Simulation summary

1. cubic K6BaI8 (Fm-3m, no. 225): HSE theoretical Eg^dir 5.11 eV, theoretical band gap including spin-orbit coupling 4.76 eV, theoretical minimum vertical band gap in the presence of SOC 4.76 eV
2. cubic Cs2InCrCl6 (Fm-3m, no. 225): HSE largest unsigned sphere-projected magnetic moment among chromium sites 2.90 Bohr magnetons